## low-density non-crystalline InGaZnO4 (mass density 4.75 g/cm³), O atom (bonded to 1 In, 1 Ga and 1 Zn; 3.56 Å from the defect) at interstitial H (charge -1; as H on metal; nearest metals Ga at 1.6 Å, In at 2.6 Å, Zn at 2.7 Å, In at 3.4 Å and Ga at 3.6 Å)
LAK on r2SCAN geometries results
remark: such values missed their lab check; a learned potential made the glass; usually not the lowest form at this charge
quadrupole coupling C_Q of ¹⁷O: 5.64 MHz